Calculations on a surface In atom (bonded to 4 O, and to O of the adsorbate; 1.1 Å below the adsorbate-free surface's top heavy atom) beside reacted HCOOH (split into CHO2 (on In and Zn) and H (on O)) on bare amorphous InGaZnO4 (coverage 0.86 per nm²) with r2SCAN+rVV10 (remark: one small patch, and a learned potential made the glass; other products may be lower) yield a shortest bond length In-O of 1.98 Å, a longest bond length In-O of 2.45 Å and a bond length In-O (to the adsorbate) of 2.20 Å.